Calculations on a neutral O vacancy in Pb3Ir4O14 (space group R-3m) with r2SCAN yield a change in total supercell magnetisation on introducing a vacancy of -2.32 μB. With r2SCAN, we obtain for a neutral nitrogen vacancy (Vac<sub>N</sub>) in CoMnV<sub>5</sub>N<sub>7</sub> (space group P3m1, No. 156) a change in total supercell magnetisation on introducing a vacancy of 1.48 μB. Calculations on a neutral tellurium vacancy (VTe) in Li<sub>2</sub>Mo<sub>3</sub>Te<sub>4</sub> (space group P-1, No. 2) with r2SCAN+rVV10 yield a change in total supercell magnetisation on introducing a vacancy of 0.00 μB. Calculations on a neutral calcium vacancy (VCa) in NaCa<sub>12</sub>Sn<sub>4</sub>SbTe<sub>18</sub> (space group Cm, No. 8) with r2SCAN yield a change in total supercell magnetisation on introducing a vacancy of 0.00 μB. With r2SCAN, we obtain for a neutral scandium vacancy (VSc) in LaScCCl<sub>2</sub> (space group P2<sub>1</sub>/m, No. 11) a change in total supercell magnetisation on introducing a vacancy of 1 μB. Calculations on a neutral nitrogen vacancy (VN) in Zr<sub>2</sub>AlN (space group P6<sub>3</sub>/mmc, No. 194) with r2SCAN yield a change in total supercell magnetisation on introducing a vacancy of 0.00 μB. Calculations on a neutral As vacancy in Sb3AsS6 (space group Pmc21) with r2SCAN+rVV10 yield a change in total supercell magnetisation on introducing a vacancy of 1 μB. With r2SCAN, we obtain for a neutral thallium vacancy (VTl) in TlAgMgCdSe<sub>4</sub> (space group Pc, No. 7) a change in total supercell magnetisation on introducing a vacancy of 1 μB.